Calculated properties

With PBEsol, we obtain for CaZr2Ir2 (I4/mmm) (+1.5% biaxial strain in the (001) plane) (remark: without LO-TO splitting) a highest optical phonon frequency at Γ of 233 cm⁻¹. Calculations on hexagonal TiRu₃ (P6₃/mmc) (cell parameters taken from MoRu₃) with PBEsol (remark: without LO-TO splitting) yield a highest optical phonon frequency at Γ of 253 cm⁻¹. With HSE06, we obtain for monoclinic Sc₄TiVNi₆ (C2/m) (external pressure of 15 GPa) (remark: without LO-TO splitting) a highest optical phonon frequency at Γ of 317 cm⁻¹. Calculations on orthorhombic ZrTa₂C (Cmmm) with PBEsol (remark: without LO-TO splitting) yield a highest optical phonon frequency at Γ of 749 cm⁻¹. With r2SCAN, we obtain for tetragonal W₅Al (P4/mmm) (cell parameters taken from Cr₅Al) (remark: without LO-TO splitting) a highest optical phonon frequency at Γ of 428 cm⁻¹. With PET-MAD-S 1.6 (machine-learned potential), we obtain for LiCa2AgCl6 (R3) (remark: without LO-TO splitting) a highest optical phonon frequency at Γ of 257 cm⁻¹. Calculations on cubic Y₃InN (Pm3̄m) ((001) plane strained biaxially by +2.25%, remaining dimensions unchanged) with PBEsol (remark: without LO-TO splitting) yield a highest optical phonon frequency at Γ of 414 cm⁻¹. Calculations on RaB2H6 (R3m) with PET-MAD-S 1.6 (machine-learned potential) (remark: without LO-TO splitting) yield a highest optical phonon frequency at Γ of 2262 cm⁻¹. With PBEsol, we obtain for tetragonal In₄SbPBi₂ (I4̄) (remark: without LO-TO splitting) a highest optical phonon frequency at Γ of 289 cm⁻¹. With EAM (force field), we obtain for orthorhombic CuAg (Pmmn) (remark: without LO-TO splitting) a highest optical phonon frequency at Γ of 202 cm⁻¹. Calculations on tetragonal Au₂HgSiTe₄ (I4̄2m) with PBEsol (remark: without LO-TO splitting) yield a highest optical phonon frequency at Γ of 322 cm⁻¹. Calculations on tetragonal K₃NaSe₂ (P4̄m2) with PBEsol (remark: without LO-TO splitting) yield a highest optical phonon frequency at Γ of 168 cm⁻¹. Calculations on rhombohedral CdIn₂SnO₆ (R3) (under uniaxial strain of +3% in the [11̄00] direction) with PBEsol (remark: without LO-TO splitting) yield a highest optical phonon frequency at Γ of 591 cm⁻¹. Calculations on tetragonal IrWO₅ (I4mm) with r2SCAN (remark: without LO-TO splitting) yield a highest optical phonon frequency at Γ of 1004 cm⁻¹. With r2SCAN, we obtain for tetragonal Al₆PAs₃Sb₂ (P4̄m2) (remark: without LO-TO splitting) a highest optical phonon frequency at Γ of 414 cm⁻¹. With PBEsol, we obtain for CuTlO2 (R-3m) (remark: without LO-TO splitting) a highest optical phonon frequency at Γ of 615 cm⁻¹.